{"compound": "FrBrF4", "space_group": "Immm", "method": "r2SCAN shifted to the HSE06 gap", "photon energy at which the direct absorption coefficient reaches 1 μm⁻¹ [eV]": 5.58, "calculated absorption onset relative to the band gap [eV]": 0.44, "photon energy at which the direct absorption coefficient reaches 10 μm⁻¹ [eV]": 6.62, "optical absorption coefficient for vertical transitions at a wavelength of 589 nm [per μm]": 0.00, "limiting efficiency of a 0.5-micrometre-thick solar cell based on the direct absorption spectrum [%]": 0.0}